| Formula | Space group | System | Theory | Remark | Result |
|---|---|---|---|---|---|
| aqueous [Cd(NH2OH)2(H2O)5]²⁺ | - | distorted pentagonal bipyramidal, singlet, ligand bound by 1 O on N and 1 amine N, protonated at O on N and amine N; ligand, in any protonation state: hydroxylamine | B3LYP-D4/C-PCM with no outer waters | - | bond length from Cd to the ligand's amine N 2.326 Å; bond length from Cd to the ligand's O on N 2.464 Å; shortest bond length from Cd to water 2.328 Å; longest bond length from Cd to water 2.521 Å |
| a-Ta2O5 with an OH site density of 4.7 sites/nm² | - | bis(ethylcyclopentadienyl)ruthenium adsorbed on a full inhibitor layer of (dimethylamino)trimethylsilane (bound by SiMe3(NMe2) + H* → SiC3H9* + C2H7N; 3.9 per nm²), less one molecule per cell,, 1.27 nm² cell | HSE06-D3(BJ)//r²SCAN+rVV10 | not checked against measurements; crowded by its periodic images; one patch of a glass that a learned potential made; the slab has a lower form | molecular adsorption energy (negative if bound) -0.80 eV |
| molybdenite (MoS2) | No. 194 | sulfur divacancy (V_S–V_S), 2H polytype, at the measured lattice, charge 0, atom: Mo with 4 S at 2.39 Å and 2 Mo at 2.85 Å, 2.3 Å from the defect | r2SCAN meta-GGA | the vacancy's electrons may be shared out unevenly | Bader charge of Mo (ground state) 0.89 e; change in the Bader charge of Mo (from the perfect crystal) -0.35 e |
| amorphous indium gallium oxide with an atomic In:Ga ratio of 1:5 | - | O atom (bonded to 3 Ga; 2.55 Å from the defect) at interstitial H (charge +1; as a hydroxyl; nearest metals Ga at 2.4 Å, Ga at 2.5 Å, In at 2.5 Å, Ga at 2.8 Å and Ga at 2.9 Å) | HSE06 on r²SCAN geometries | such values missed their lab check; a learned potential made the glass | quadrupole coupling C_Q of ¹⁷O 5.77 MHz |
| amorphous HfO2 with 6.7 OH per nm² | - | reaction [C2H5O]* + Hf(OtBu)4 → OtBu* + [C2H5O]Hf(OtBu)3 (Hf(OtBu)4 = tetrakis(tert-butoxo)hafnium) at a full inhibitor layer of ethanol (bound by EtOH + OH* → C2H5O* + H2O; 5.9 per nm²), 1.19 nm² cell | r²SCAN+rVV10 | not checked against measurements; crowded by its periodic images; from a constrained structure, not a true saddle; one patch of a glass that a learned potential made; the constraint may raise the top | activation barrier (from the adsorbed state) 2.91 eV |
| Mo(CH3)Cl4 on Mo(111) | - | - | RPBE//rev-vdW-DF2 | the same calculation in rev-vdW-DF2 missed its lab check; some starts fell apart, so it may be short-lived | formation energy (against Mo(s), CH4(g), HCl(g) and H2(g)) -3.99 eV |
| reactant complex of the gas-phase reaction Si(CH3)2(N(CH3)2)2 + cyclo[NHSiH2NHSiH2] → Si(CH3)2(N(CH3)2)(NHSiH2NHSiH2N(CH3)2) | - | singlet; second reactant: a molecular model of a silazane ring of two Si; surface modeled: silicon nitride | PBE0-D3(BJ)//ωB97X-D3(BJ) | not checked against measurements; a structure keeps a stray imaginary mode | enthalpy at 298 K relative to the separated reactants -23.5 kJ/mol |
| a 4-atom Ta cluster on bare WC(0001), ending in W | - | unreacted with the surface | RPBE | the same calculation in r2SCAN+rVV10 missed its lab check | energy of the heaped or upright form less the flat-lying form 0.87 eV |
| amorphous SiO2 with 4.1 OH per nm² | - | reaction O-H* + TiCl4 → O-TiCl3* + HCl at a full inhibitor layer of acetic acid (bound by AcOH + OH* → C2H3O2* + H2O; 3.4 per nm²), less one molecule per cell,, 1.45 nm² cell | r²SCAN+rVV10 | one patch of a glass that a learned potential made; the slab has a lower form | Bader charge of the reacting O atom at the transition state -1.42 e; Bader charge of the reacting H atom at the transition state 0.51 e; Bader charge of the reacting Ti atom at the transition state 2.11 e; Bader charge of the reacting Cl atom at the transition state -0.54 e |
| anatase TiO2 | I41/amd | Cu on Ti's site, charge +2, spin 5/2, about Cs symmetry, nucleus: O with 3 Ti at 1.91 to 2.01 Å, 3.78 Å from the atom with the most spin, mean of 2 alike | HSE06 hybrid DFT | a lower, rearranged state exists | net p spin on the atom (in its PAW sphere) 0.036 electrons |
| amorphous SiC:H with a hydrogen content of 42 at.% (simulation cell Si40C44H60) | - | one H2O molecule, at one cell's bottleneck, in a ring of 9 Si and 9 C atoms, centred 1.56 Å from the nearest atom of the undisturbed glass, closest contact H to H 1.46 Å | r²SCAN on r²SCAN+rVV10 geometries | not checked against measurements; the glass is a bond-switching model; a lower path may be missing | barrier to permeation (highest point of the easiest path through the glass, relative to the free gas) 1.26 eV; barrier to diffusion (highest point of the easiest path through the glass, relative to the lowest site) 1.55 eV |
| reaction Ta(GeH3)Cl4(g) → Ta(GeH3)Cl3(g) + Cl(g) | - | - | r²SCAN-D4//ωB97X-D3(BJ) | not checked against measurements | bond dissociation energy at 0 K 3.98 eV |
| YWC2 | No. 62 | r2SCAN structure, axes b < a < c | DFT (PBEsol) | - | ballistic conductance per area (across the (001) plane) 0.369 ×10¹⁵ S/m²; ballistic conductance per area (across the (100) plane) 0.261 ×10¹⁵ S/m²; ballistic conductance per area (across the (010) plane) 0.403 ×10¹⁵ S/m²; ballistic conductance per area (across the (110) plane) 0.375 ×10¹⁵ S/m²; ballistic conductance per area (across the (101) plane) 0.302 ×10¹⁵ S/m²; ballistic conductance per area (across the (011) plane) 0.397 ×10¹⁵ S/m² |
| perovskite modification of SrTiO3 | - | (001) film at +1% biaxial strain, space group Ima2 | r²SCAN+rVV10 | not checked against measurements | mean bond length of Sr 2.748 Å; shortest bond of Sr 2.635 Å; effective coordination number of Sr 11.5; largest displacement of Sr from its ideal site 0.09 Å; mean bond length of Ti 1.947 Å; shortest bond of Ti 1.888 Å |
| α-AlF3(01-12) with an added AlF3 monomer | - | ligand transfer F* + SiCl4 → Cl* + SiFCl3, which hands Cl to the added Al atom (originally bonded to 5 F; already with 1 Cl in place of as many F), 1.92 nm² cell | HSE06-D3(BJ)//r²SCAN+rVV10 | not checked against measurements | adsorption energy before reaction (negative if bound) -0.63 eV; reaction energy (from the separated reactants to the separated products) 0.01 eV; reaction energy (from the separated reactants to the adsorbed products, before desorption) -0.95 eV; desorption energy of the gaseous product 0.96 eV |
| Hf0.25Zr0.75O2:Gd (12.5 cat%) in the monoclinic P21/c phase with compensating V_O on 3.12% of sites | - | stress-free, one quasi-random Zr21Hf7Gd4O62 cell | r²SCAN+rVV10 | - | effective coordination number of Gd 6.7; mean bond length of Gd 2.311 Å; effective coordination number of Zr 6.5; mean bond length of Zr 2.136 Å; effective coordination number of Hf 6.5; mean bond length of Hf 2.122 Å |
| amorphous In-Ga oxide (In:Ga = 1:2) | - | Ga atom (bonded to 5 O; to 6 O without the defect; 3.64 Å from the defect) at an O vacancy holding one H (charge -1; as H on metal; the missing O was bonded to 4 In; nearest metals In at 2.0 Å, In at 2.1 Å, In at 2.2 Å, In at 2.8 Å and Ga at 3.3 Å) | r2SCAN meta-GGA | not checked against measurements; a learned potential made the glass; metals trap two of the electrons, and in HSE06 such forms are almost never as stable as charge +1; without the cell's charged background, about 0.2 eV higher per unit of positive charge; with the core hole its sign may differ | initial-state Ga 1s binding-energy shift (relative to its element's mean in the defect-free film) 0.09 eV; initial-state Ga 1s binding-energy shift (relative to the same atom without the defect) -0.47 eV |
| diffusion of the Si self-interstitial along the coincidence interface of tetragonal MoSi2(110) with Ti(0001) | - | matched at 4:9 surface cells, rotated by 0.1°, Ti strained by 2.8% and 2.5% | DFT (PBEsol) | the same calculation in r2SCAN missed its lab check; an idealized interface; metastable, as the host can rebuild around the defect; the defect probably lies lower away from the interface | segregation energy from the same defect in bulk MoSi2 (negative if bound) -5.21 eV |
| corundum (Al2O3) | - | H-C pair (H_i–C_Al), charge -1, spin 1/2, about C1 symmetry, nucleus: Al with 6 O at 1.83 to 2.02 Å, 2.94 Å from the atom with the most spin | r²SCAN on HSE06 geometries | this charge is never the stable one | quadrupole coupling eQVzz/h of ²⁷Al 7.88 MHz; net spin on the atom (in its Voronoi cell) 0.002 electrons |
| rock salt Ga0.75Sc0.25N with compensating vacancies on 4.17% of the cation sites and compensating vacancies on 4.17% of the N sites | - | stress-free, one quasi-random Ga34Sc12N46 cell | HSE06 on r²SCAN+rVV10 geometries | the same calculation in r2SCAN+rVV10 missed its lab check | energy relative to the wurtzite phase 403.5 meV per formula unit |
| 3C-SiC | - | substitutional I on the C site (I_C), with the pure elements as reservoirs | rev-vdW-DF2 with HSE06 band edges | not converged with the cell's size; an unsure finite-size correction; not checked against measurements | formation energy with Fermi level in mid gap 7.60 eV; most stable charge with Fermi level in mid gap 3 e |
| SiN on Ru(0001) | - | - | rev-vdW-DF2 | this method missed its lab check | formation energy (against NH3(g), SiH4(g) and H2(g)) -1.07 eV |
| MoSi2 | I4/mmm | cleavage on the (110) plane, C11b structure, cut between atomic planes 2.26 Å apart, with Mo and Si outermost on both sides | r2SCAN meta-GGA | - | traction (at a rigid opening of 1.05 Å) 25.8 GPa; traction (at a rigid opening of 1.4 Å) 15.5 GPa; traction (at a rigid opening of 1.9 Å) 6.69 GPa; traction (at a rigid opening of 2.6 Å) 2.50 GPa; traction (at a rigid opening of 3.6 Å) 0.69 GPa |
| an O vacancy with added Cl near the interface of amorphous HfO2 on amorphous In2O3 | - | 2.4 Å into the amorphous In2O3 from interface 1 | HSE06 hybrid DFT | one site in one model; the glass itself may hold the carrier; includes a wider rearrangement of the stack; this method missed its lab check | transition level above valence band of amorphous In2O3 (+3/+1) 1.11 eV |